DFT results

r²SCAN predicts that a sheet of Cu2TiTe3 has a lattice constant a of 3.874 Å, a lattice constant b of 11.21 Å and a height between the outermost atoms of 3.703 Å. HSE predicts that Nb-site Hf (site 2 of 2) in Ta3Nb2Mo2P7 in P3m1, trigonal (1-in-6 replacement) has a substitution energy of -0.08 eV. HSE gives Ca2Cu3Al in P6_3/mmc, hexagonal a formation energy of -0.17 eV per atom. HSE predicts that Ti-site Rh in C54 titanium disilicide (25% Rh doping) has a density of states within about 0.4 eV of the Fermi level of 0.260 states/eV per atom. SG4 predicts that a (101)-oriented surface of TaRu5Si4 in P4/mmm, tetragonal (slab thickness = 11.4 Å) has a work function of 4.51 eV. HSE gives a neutral native Al interstitial in Pt2NiAl3 in R3m, rhombohedral (24-atom simulation cell) a density of states within about 0.4 eV of the Fermi level of 0.294 states/eV per atom. GGA-PBEsol predicts that HfZr2MoC4 in R3m, rhombohedral has a lowest optical phonon at the zone centre (negative if imaginary) of 103.9 cm⁻¹. r²SCAN gives Mg-site Pd (3-fold site) in hexagonal magnesium boron nitride (1-in-24 replacement) a computed widest gap near the Fermi level of 0.304 eV and a computed gap between filled and empty levels of 0.304 eV. GGA-PBEsol gives CoAg in P-3m1, trigonal a formation energy of 0.37 eV per atom. SG4 gives In2Ga2Al2P3N3 in Pmm2, orthorhombic a density of states within about 0.4 eV of the Fermi level of 0.085 states/eV per atom. DFT-LDA predicts that Hf2Fe2Cu in C2/c (remark: doubtful: it includes the strain energy of another functional's geometry) has a formation energy of -0.18 eV per atom. GGA-PBEsol predicts that ZnCdSi2As4 in C2, monoclinic has a mean electron effective mass of 0.07 electron masses. DFT-LDA predicts that Cl substituting for S (site 2 of 2) in Na3BS3 in C2/c (1 in 12) (remark: doubtful) has a computed widest gap near the Fermi level of 1.286 eV. r²SCAN+SOC predicts that a (110)-oriented surface of BaSnNb2O8 in C2/m, monoclinic (slab thickness = 10.0 Å) has an ionization potential of 6.84 eV. r²SCAN+rVV10 predicts that a (001)-oriented surface of Pd2Ni in Immm, orthorhombic (slab thickness = 12.2 Å) has a density of states within about 0.2 eV of the Fermi level of 1.097 states/eV per atom, a spin polarisation near the Fermi level of -76.89 % and a largest spin moment on one atom of 1.118 μB. HSE predicts that a neutral interstitial N atom in La3Sc2Ge3 in P6_3/mcm, hexagonal (32-atom simulation cell) has a density of states within about 0.4 eV of the Fermi level of 0.681 states/eV per atom.